Calculated properties

interstitial H near the interface of SiO2 on relaxed Si0.25Ge0.75(001), 8.6 Å from interface 1 on the Si0.25Ge0.75 side, q = +1: bonded to 1 Ge and 1 Si, q = -1: bonded to 1 Si | HISS (remark: one site in one model; a metastable level in HSE06; the same calculation in HSE06 missed its lab check) | thermodynamic charge transition level ε(+1/0) referenced to the Si0.25Ge0.75 valence band maximum: 0.81 eV | thermodynamic charge transition level ε(0/-1) referenced to the Si0.25Ge0.75 valence band maximum: 0.29 eV